First-principles data

Calculations on CoFe [Fd-3m] with r²SCAN (remark: doubtful) yield a net magnetic moment μ of 2.19 μB per atom. When CoFe (CsCl type (B2), Pm-3m) is measured, the saturation moment per atom is 2.35 μB (atomically ordered).
With HSE, we obtain for O3 Pr2 [P3̄m1, trigonal] (under uniaxial strain of +1% in the [0001] direction) a net magnetic moment μ of 0.80 μB per atom.
Calculations on Ba1 Fe2 Se4 [P6₃22, hexagonal] with GGA-PBEsol yield a net magnetic moment μ of 0.00 μB per atom.
Calculations on beta-Cu2P2O7 [C2/m] (at 12 GPa) with PBEsol+D3(BJ) yield a net magnetic moment μ of 0.17 μB per atom.
With DFT-LDA, we obtain for Pt1 S2 Se2 V1 [P3̄m1, trigonal] a net magnetic moment μ of 0.14 μB per atom.
With PBEsol+U, we obtain for La1 O3 V1 [R3̄c, rhombohedral] (same cell size and shape as LaNiO₃) a net magnetic moment μ of 0.40 μB per atom.
Calculations on ferrite (Fe) (at 8 GPa) with GGA-PBE yield a net magnetic moment μ of 2.20 μB per atom. Experimentally, Fe (Im-3m) at ambient pressure has a saturation moment per atom of 2.22 μB (bulk).
With r²SCAN, we obtain for Cr3 F12 Li1 Rb2 [R3̄m, rhombohedral] a net magnetic moment μ of 0.50 μB per atom.